Calculated properties

With ωB97M-V//ωB97X-D3(BJ), we obtain for gaseous RhF3 (name: rhodium trifluoride) (remark: not checked against measurements) a vertical ionization energy of 11.79 eV and a vertical electron affinity of 3.16 eV.

With RPBE//r2SCAN+rVV10, we obtain for the removal of one surface atom as GaCl3(g) on initially clean GaAs(110) after adsorption of 3.0 Cl atoms per nm² (cell area 1.35 nm²) (remark: not checked against measurements; a rebuilt layer, which a real surface needn't reach; an upper bound) a removal energy (at the easiest site found, with any ligands taken from the surface) of 2.51 eV.

With ωB97M-V//ωB97X-D3(BJ), we obtain for Mo(NH2)2⁺ formation via neutral loss of NH2 from Mo(NH2)3⁺ in the gas phase (remark: not checked against measurements) a dissociation energy at 0 K of 3.70 eV.

With ωB97M-V//ωB97X-D3(BJ), we obtain for the ion-pair process e⁻ + FeBr(CO) → [FeBr]⁻ + [CO]⁺ + e⁻ (gas phase) (remark: not checked against measurements) a thermochemical threshold energy at 0 K of 13.99 eV.

Calculations on a Si atom (bonded to 3 C and Cl) of intact adsorbed SiMe3Cl on amorphous Al2O3 with 7.2 F per nm² (coverage 0.90 per nm²) with r2SCAN on r2SCAN+rVV10 geometries (remark: one small patch, and a learned potential made the glass; the surface is metastable, as it has a lower form) yield a Bader charge of Si (ground state) of 2.78 e, a Bader charge of Si (with the core hole, counting its charge) of 1.81 e and an adsorbate's gain of Bader electrons with the core hole (which overstates the charge transfer) of 0.07.

With HISS, we obtain for technetium substituting for silicon in zinc-blende Si0.5Ge0.5 [F-43m] (ordered alloy, total magnetic moment 1 μB for q = 0 and 0 μB for q = -1) (remark: such values missed their lab check) a vertical emission energy if radiative (electron capture at charge 0) of 0.61 eV, a vertical photoionization energy (electron release from charge -1) of 0.72 eV, a vertical emission energy if radiative (hole capture at charge -1) of 0.63 eV and a vertical photoionization energy (hole release from charge 0) of 0.74 eV.

Calculations on gaseous Cp⁺ (triplet, cation of: cyclopentadienyl radical) with ωB97X-D3(BJ) yield a Hirshfeld charge on each CH group of 0.20 e and a Hirshfeld spin population on each CH group of 0.40.

Calculations on a surface N atom (bonded to 2 H and Si, and to Hf of the adsorbate; donating an H bond to N; 0.1 Å above the adsorbate-free surface's top heavy atom; one of 2 alike) beside the adsorbed product of the step N-H* + N-HfCl3* → (N)2HfCl2* + HCl (earlier: HfCl4 binds at N-H and loses Cl as HCl) on (0001) surface of β-Si3N4 with NH2 and NH coverages of 6.0 and 6.0 nm⁻² (adsorbed at a surface density of 0.67 × 10¹⁴ per cm²) with r2SCAN+rVV10 (remark: the product may have lower forms) yield a shortest bond length N-H of 1.01 Å, a longest bond length N-H of 1.02 Å, a bond length N-Si of 1.75 Å, a bond length N-Hf (to the adsorbate) of 2.45 Å and a hydrogen-bond length from H to its acceptor (donated to N) of 2.24 Å.

With r2SCAN+rVV10//rev-vdW-DF2, we obtain for SiCl2F* → SiCl2* + F* on Co/Si-terminated CoSi(100) (remark: not checked against measurements; the slab's lower magnetic state isn't used) a reaction energy (each species adsorbed separately) of 0.36 eV.

Calculations on a neutral Li atom interacting with a neutral O atom in vacuum (lowest-lying state found, taken as positive with the positive pole at O) with scalar-relativistic r2SCAN yield a dipole moment (0.25 Å apart) of 3.79 D, a dipole moment (0.3 Å apart) of 3.38 D, a dipole moment (0.35 Å apart) of 3.07 D, a dipole moment (0.4 Å apart) of 2.85 D, a dipole moment (0.45 Å apart) of 2.70 D and a dipole moment (0.5 Å apart) of 2.61 D.

Calculations on the gas-phase dissociative ionization e⁻ + Ga(EtCp)Me → Ga(EtCp) + CH3⁺ + 2 e⁻ with B2GP-PLYP-D3(BJ)//ωB97X-D3(BJ) (remark: not checked against measurements) yield a thermochemical threshold energy at 0 K of 10.05 eV.

Calculations on PtAl [P213] (0.2 at.% excess Pt) with RPBE + dilute-defect thermodynamics (remark: the same calculation in r2SCAN missed its lab check on diffusion in compounds) yield an effective activation energy at 300 °C of diffusion by the Al vacancy, formation plus migration of 1.75 eV, an effective activation energy at 300 °C of diffusion by the Pt vacancy, formation plus migration of 4.20 eV, an effective activation energy at 300 °C of diffusion by the Al antisite-vacancy pair, formation plus migration of 7.78 eV, an effective activation energy at 300 °C of diffusion by the Pt antisite-vacancy pair, formation plus migration of 1.63 eV, an effective activation energy at 300 °C of diffusion by the Al interstitial, formation plus migration of 5.42 eV and an effective activation energy at 300 °C of diffusion by the Pt interstitial, formation plus migration of 3.87 eV.

With transition-state theory on rev-vdW-DF2//r2SCAN+rVV10, we obtain for the reaction Ru(tmm)(CO)3 → Ru(tmm)(CO)2* + CO (Ru(tmm)(CO)3 = tricarbonyl(trimethylenemethane)ruthenium) at a full inhibitor layer of pyridine (bound by pyridine + H* → C5H6N*; 1.4 per nm²) on amorphous TiO2 with 4.1 OH per 100 Å² of surface (1.46 nm² supercell, gas pressure 10 Pa) (remark: not checked against measurements; an unconfirmed saddle; one patch of a glass that a learned potential made; the reference layer relaxed to a lower form; with estimated vibrations) a Arrhenius activation energy of the reaction from the adsorbed state (250 °C) of 1.69 eV, a log10 of the rate constant of the reaction from the adsorbed state in s⁻¹ (250 °C) of -3.6, a log10 of the reverse rate constant in s⁻¹ (250 °C) of 7.3 and a log10 of the reaction probability per collision (250 °C) of -16.4.

With harmonic transition-state theory on rev-vdW-DF2, we obtain for NH2* → NH* + H* on the Al-terminated θ-CuAl2(001) surface (remark: this method missed its lab check on barriers) a log10 of the forward rate constant in s⁻¹ (200 °C) of 2.4, a log10 of the forward rate constant in s⁻¹ (300 °C) of 4.3, a log10 of the forward rate constant in s⁻¹ (400 °C) of 5.7 and a log10 of the backward rate constant in s⁻¹ (300 °C, per site at unit coverages) of 1.4.

Calculations on the aqueous cleavage of the In-O bond of In(OH)2(H2O)-OSi(OH)3 (a cluster model of a silicate of In) by acid hydrolysis with H3O⁺ (3 further explicit waters, etchant at 1 mol/L, hydrolysis) with B3LYP-D4/C-PCM (remark: this method missed its lab check; the metal has fewer neighbors than in many solids, so may react far more easily than its film; the metal may hold too few waters; ωB97M-V's barriers on metals are below measured ones; forms with a further bridge, which can be much lower, were left out) yield a Gibbs energy rise at 25 °C (between the two points that set ωB97M-V's barrier) of 38.8 kJ/mol.

Calculations on hydrogen interstitial near the heterointerface of an amorphous Al2O3 film on amorphous InGaZn4O7 (amorphous Al2O3 layer, 4.5 Å away from interface 1, bonded to 1 oxygen when the charge is +1 and to 2 aluminum when it is -1) with r2SCAN (remark: one site in one model; one charge is only metastable; the same calculation in HSE06 missed its lab check) yield a transition level above valence band of amorphous InGaZn4O7 (+1/0) of 4.51 eV and a transition level above valence band of amorphous InGaZn4O7 (+1/-1) of 2.77 eV.

With CCSD(T)//ωB97X-D3(BJ), we obtain for the Cl⁻ + MoF3⁺ ion-pair channel of gas-phase MoF3Cl under electron impact (remark: not checked against measurements) a thermochemical threshold energy at 0 K of 9.25 eV.

With CCSD(T)//ωB97X-D3(BJ), we obtain for gaseous PO(OH) (name: hydroxooxophosphorus) (remark: not checked against measurements) a vertical ionization energy of 11.30 eV, an adiabatic ionization energy of 10.98 eV, an adiabatic electron affinity of 0.28 eV and an anion vertical detachment energy of 0.54 eV.

Calculations on K2 Mg5 Sn3 [I4/mmm] (structure optimized with r2SCAN) with HSE06 + Boltzmann transport with a constant relaxation time (remark: the same calculation in r2SCAN missed its lab check on Hall coefficients for a constant mean free path; a component's sign depends on the scattering that is assumed; so anisotropic that a polycrystal's value can lie far from the mean) yield an ordinary weak-field Hall coefficient at 295 K (negative if electron-like) (field along a) of -10.4 ×10⁻¹⁰ m³/C, an ordinary weak-field Hall coefficient at 295 K (negative if electron-like) (field along c) of 55.5 ×10⁻¹⁰ m³/C and an ordinary weak-field Hall coefficient at 295 K (negative if electron-like) (averaged over directions) of 11.6 ×10⁻¹⁰ m³/C.

With r2SCAN+rVV10, we obtain for Hf-substituted anatase TiO2 (1 Hf on Ti sites per 8 formula units) ((001) film at +2% biaxial strain, space group P2, the ideal anatase cell's axes a ≤ b) (remark: not checked against measurements; the cell is polar, so this may be a frozen ferroelectric's response; includes local shifts around the defects) an ionic polarization from formal charges of 1.9 μC/cm².

With PBEsol ΔSCF on r2SCAN+rVV10 geometries, we obtain for a C atom (bonded to 2 H, C and S) of intact adsorbed EtSH on clean m-HfO2(-111) (adsorbed at a surface density of 0.76 × 10¹⁴ per cm²) (remark: not checked against measurements; at best metastable, as a reacted form is lower) a core-level C 1s binding-energy shift (relative to C bonded to 2 H, C and S in gaseous EtSH) of -0.69 eV.

Calculations on the ligand transfer F* + AlCl(CH3)2 → Cl* + AlF(CH3)2, which hands Cl to a top Si atom (originally bonded to 3 O and 1 F) on α-cristobalite SiO2(101) with 4.9 F per nm² (1.63 nm² cell) with ωB97M-V//r2SCAN+rVV10 (remark: r2SCAN+rVV10 missed its lab check on barriers; a higher saddle may lie on the way; the by-product is still bonded; the saddle covers only part of the step) yield a reverse barrier (from the adsorbed products) of 0.21 eV.

Calculations on the reaction SiH2I2* → SiH2I* + I* on Si-terminated PtSi(011) (axes b < a < c) precovered with 6.3 Cl per nm² (A = 1.58 nm²) with optB88-vdW//rev-vdW-DF2 (remark: the same calculation in rev-vdW-DF2 missed its lab check on clean surfaces' barriers; the surface itself rearranges; the barrier may be too high, as the path starts above the reactants' lowest state; the layer rearranges into a higher form than its reference, and a lower one may exist) yield an activation barrier from the adsorbed reactant of 1.69 eV and a reverse activation barrier from the separately adsorbed products of 1.38 eV.

With scalar-relativistic r2SCAN, we obtain for a neutral Ag atom interacting with a neutral Pb atom in vacuum (energies in the center-of-mass system, collision at zero impact parameter, lowest state found) (remark: not checked against measurements) a distance of closest approach (at 300 eV) of 1.020 Å, a distance of closest approach (at 1000 eV) of 0.764 Å and a distance of closest approach (at 3000 eV) of 0.561 Å.

With rev-vdW-DF2, we obtain for adsorbed CHCCHCHCHC on Ir(111) a shortest bond from adsorbate C to surface Ir of 1.99 Å and a longest C-C bond length within the adsorbate of 1.48 Å.

With r2SCAN+rVV10, we obtain for O3 adsorbate on the (110) face of fluorinated rutile SnO2, 4.7 terminal F/nm² and 4.7 bridging F/nm² (adsorbed as the whole molecule, 0.78 per square nanometre) (remark: not checked against measurements; depends on the slab's thickness) an adsorption energy (negative if bound) of -0.36 eV.

Calculations on the protonolysis reaction SiH2Cl2(g) + CH3OH(g) → SiH2ClOCH3(g) + HCl(g) with ωB97X-D3(BJ) yield an activation entropy at 298 K and 1 bar (from separated reactants, singlet path) of -161.0 J/(mol K) and a zero-point contribution to the activation enthalpy (from separated reactants, singlet path) of 1.1 kJ/mol.

With r2SCAN, we obtain for an O atom (bonded to 1 In and 3 Zn; 2.63 Å from the defect) at interstitial H (charge -1; as H on metal; nearest metals Zn at 1.6 Å, In at 1.8 Å, In at 3.4 Å, In at 3.4 Å and Zn at 3.4 Å) in a-InGaZnO4 obtained at a quenching rate of 3 K ps⁻¹ (remark: such values missed their lab check; a learned potential made the glass; usually not the lowest form at this charge; includes a lasting rearrangement of the glass) a quadrupole coupling C_Q of ¹⁷O of 1.43 MHz and a field-gradient asymmetry η of 0.20.

Calculations on chromium substituting for magnesium in magnesium oxide [Fm-3m] with DD-RSH-CAM (remark: less sure for a partly filled d or f shell; the host's gap may be too wide; this method missed its lab check) yield a transition level above valence band (+2/+1) of 1.05 eV, a transition level below conduction band (+2/+1) of 7.48 eV, a transition level above valence band (+1/0) of 5.56 eV, a transition level below conduction band (+1/0) of 2.96 eV, a transition level above valence band (0/-1) of 8.21 eV and a transition level below conduction band (0/-1) of 0.32 eV.

Calculations on oxygen interstitial defect in amorphous In-Ga-Zn oxide of metal composition In:Ga:Zn = 4:2:3 (at a site where it rests at charge 0 as a peroxide ion, with O bonded to Ga at 1.89 Å, Zn at 2.09 Å, and O bonded to Ga at 2.05 Å, Zn at 2.25 Å, In at 2.40 Å) with DD-PBE0 (remark: a learned potential made the glass; not checked against measurements, and a related check on crystals missed; a single hole may be bound too weakly; one site in one model) yield a transition level below conduction band (0/-1) of 0.15 eV, a transition level below conduction band (-1/-2) of 1.70 eV, a transition level above valence band (0/-1) of 2.91 eV and a transition level above valence band (-1/-2) of 1.36 eV.

Calculations on the Al(C2H5)3I + TaI4 → Al(C2H5)2I + Ta(C2H5)I4 reaction with all species adsorbed on Al-terminated Al3Ta(110) with rev-vdW-DF2 yield a Al-C distance in the transition state (breaking bond) of 2.62 Å, a C-Ta distance in the transition state (forming bond) of 3.19 Å, a magnitude of the transition state's imaginary frequency (rigid slab) of 41 cm-1, a net Bader charge on the adsorbate in the transition state of -2.23 e and a zero-point correction to the forward barrier of 0.02 eV.

Calculations on H* on Mo(321) with 10.8 pre-adsorbed H* per nm² (A = 1.67 nm²) with rev-vdW-DF2 yield a net Bader charge on the adsorbate of -0.43 e, a work function change on adsorption of 0.02 eV and a highest harmonic wavenumber of the adsorbate of 1304 cm-1.